crystal & case & method & remark & result \\
\hline
an O vacancy near the interface of amorphous Al2O3 on amorphous InGaZnO4 & 3.8 Å into the amorphous InGaZnO4 from interface 1, at a site bonded to 3 Ga & r²SCAN & one site in one model; one charge is only metastable; the glass itself may hold the carrier; a nearby site is lower; a lower state of another sort isn't counted; not converged with the cell's size; a lower structure may be missing; the same calculation in HSE06 missed its lab check & (+2/0) charge transition level above the VBM of amorphous InGaZnO$_4$ 1.99 eV \\
an O vacancy with added NH near the interface of amorphous SiO2 on amorphous InGaZnO4 (model 2) & 0.5 Å into the amorphous InGaZnO4 from interface 1 & TASK & one site in one model; the glass itself may hold the carrier; the same calculation in HSE06 missed its lab check & (+1/0) charge transition level above the VBM of amorphous InGaZnO$_4$ 0.11 eV \\
oxygen vacancy with 2 incorporated fluorine atoms near the interface of amorphous HfO$_2$ on amorphous InGaZnO$_4$ & distance from interface 1 into the amorphous HfO$_2$: 0.0 Å & HISS & one site in one model; a metastable level in HSE06; includes a wider rearrangement of the stack; the same calculation in HSE06 missed its lab check & (+2/+1) charge transition level above the VBM of amorphous InGaZnO$_4$ 2.59 eV; (+1/0) charge transition level above the VBM of amorphous InGaZnO$_4$ 1.73 eV \\